Simulation summary

When MgZn2Se3 in I-4m2 is calculated with MS2, the me* is 0.15 m_0. When matlockite PbFCl is calculated with PBEsol, the modulus of rigidity (Hill average) is 21.28 GPa, the Young's modulus E in the Hill approximation is 56.89 GPa, the single-crystal elastic constant C11 is 88.46 GPa, the single-crystal elastic constant C12 is 46.69 GPa and the single-crystal elastic constant C13 is 46.06 GPa. We ran LDA on Pb2CdSTe2 in P-3m1 (remark: without LO-TO splitting) and found that its ω_max(Γ) is 190 cm⁻¹. When Cs3KH4 in Pm-3m is calculated with PBEsol, the volumetric mass density is 3.156 g/cm3, the mean nearest-neighbour (NN) spacing is 3.074 Å, the unit-cell parameter a is 6.149 Å, the mean interatomic distance between potassium and its 6 nearest neighbouring atoms is 3.074 Å and the mean interatomic distance between cesium and its 6 nearest neighbouring atoms is 3.074 Å.